M05 predicts that monoclinic TaCd₂N₃ in C2/m (+2.4% uniaxial strain along [100]) has a calculated E_g^dir of 2.954 eV.
HSE06+D3 predicts that dimorphite (As₄S₃) (-1% biaxial strain in the (001) plane) (remark: doubtful: the cell may not be fully relaxed) has a calculated E_g^dir of 2.938 eV, a strain energy E_s of 0.268 meV per atom and an average in-plane stress (tensile positive) of -0.074 GPa.
LAK predicts that triclinic Os₂Sb₂TeS in P1̄ (-3.6% uniaxial strain along [010], other dimensions held) has a calculated E_g^dir of 1.139 eV.
sX-LDA gives Sc2SeTe2 in R-3m (+0.8% biaxial strain in the (0001) plane) a calculated E_g^dir of 1.555 eV.
r²SCAN predicts that rhombohedral KCN in R3m has a calculated E_g^dir of 6.111 eV.
HSE06+D3 predicts that rhombohedral CuCN in R3m (remark: doubtful: it relaxed to a cell whose proportions differ from the given one's by over 8%) has a calculated E_g^dir of 4.420 eV, a harmonic mean of the directional hole effective masses of 2.470 m₀, an elastic constant C11 of 8.39 GPa, an elastic constant C12 of 2.00 GPa, an elastic constant C13 of 5.51 GPa and an elastic constant C33 of 485.2 GPa.
r²SCAN+D3(BJ) gives monoclinic ZrHf₄S₁₀ in C2/m a calculated E_g^dir of 1.306 eV.
r²SCAN+D3(BJ) gives orthorhombic AlGaSe₃ in Cmc2₁ (-1% uniaxial strain along [001]) a calculated E_g^dir of 1.408 eV.